Calculated properties

With DFT-PBEsol, we obtain for NiAu$_{4}$Sn$_{10}$(10$\bar{1}$1) (space group R$\bar{3}$m) (7.9 Å film) a WF of 4.37 eV.

With HISS, we obtain for the (110) surface of Sc4Te4Se (space group C2/m) (11.3 Å film) a WF of 3.70 eV.

Calculations on the (11-20) surface of Co2Pt2Ni3 (space group R3m) (3.9 Å film) with DFT-r2SCAN yield a WF of 4.68 eV.

Calculations on Ag$_{8}$Al$_{3}$(100) (space group C2/m) (8.8 Å film) with DFT-r2SCAN yield a WF of 4.17 eV.

Calculations on UPdSn(10$\bar{1}$0) (space group P6$_{3}$/mmc) (8.5 Å film) with DFT-r2SCAN yield a WF of 4.63 eV.

Calculations on TaNb$_{2}$Mo$_{3}$(010) (space group Cmm2) (11.4 Å film) with DFT-PBEsol yield a WF of 4.61 eV.

Calculations on Pt$_{3}$Pd$_{2}$Zn$_{4}$(10$\bar{1}$1) (space group P$\bar{3}$m1) (10.1 Å film) with BLYP yield a WF of 3.99 eV.

Calculations on the (100) surface of Nb7Ru (space group I4/mmm) (11.4 Å film) with GAM yield a WF of 4.27 eV.

Calculations on AgBiSTe(100) (space group P4/nmm) (7.0 Å film) with DFT-r2SCAN yield a WF of 4.96 eV.

Calculations on IrCo$_{2}$Al(110) (space group P4/mmm) (3.7 Å film) with DFT-r2SCAN yield a WF of 4.58 eV.

Calculations on VMoMnFeAl(11$\bar{2}$0) (space group R3m) (8.1 Å film) with HISS yield a WF of 4.75 eV.

Calculations on Sc$_{3}$Ir$_{2}$Co(10$\bar{1}$0) (space group P$\bar{3}$m1) (3.9 Å film) with DFT-r2SCAN (remark: doubtful) yield a WF of 2.44 eV.

With SG4, we obtain for Zr$_{5}$Rh$_{4}$Cu(110) (space group P4/mmm) (9.3 Å film) a WF of 3.73 eV.

Calculations on the (100) surface of B3N2As (space group I-4m2) (4.2 Å film) with DFT-HSE06 (remark: doubtful: the run may have ended in a false, metastable or unconverged electronic or spin state) yield a WF of 4.62 eV.

With vdW-DF2, we obtain for Pt$_{3}$Sn(0001) (space group P6$_{3}$/mmc) (4.6 Å film) a WF of 5.19 eV.

Calculations on LaPdCd(10$\bar{1}$0) (space group P$\bar{6}$2m) (19.8 Å film) with DFT-HSE06 yield a WF of 2.89 eV.

Calculations on SrAuIn(100) (space group Pnma) (15.3 Å film) with HSE12s yield a WF of 3.77 eV.

Calculations on CaZnGa$_{3}$(100) (space group I$\bar{4}$m2) (6.2 Å film) with DFT-r2SCAN yield a WF of 4.02 eV.

With DFT (LDA), we obtain for a (001) film of CoPt (about 7 Å thick, with Pd for the outermost Pt) a WF of 5.43 eV.

With DFT-PBEsol, we obtain for CaTaIr(100) (space group P4/nmm) (4.5 Å film) a WF of 2.86 eV.

With SOGGA, we obtain for Nb$_{2}$NiAl$_{3}$(10$\bar{1}$0) (space group P6$_{3}$/mmc) (8.9 Å film) a WF of 4.05 eV.

With DFT-PBEsol, we obtain for MgNi$_{6}$Ge$_{6}$(10$\bar{1}$1) (space group P6/mmm) (3.8 Å film) a WF of 4.61 eV.

Calculations on the (11-20) surface of Ba5Sr2Au2 (space group P-3m1) (8.9 Å film) with AM05 yield a WF of 0.98 eV.

With DFT-PBEsol, we obtain for BaGa$_{3}$Al(100) (space group I4mm) (13.6 Å film) a WF of 3.57 eV.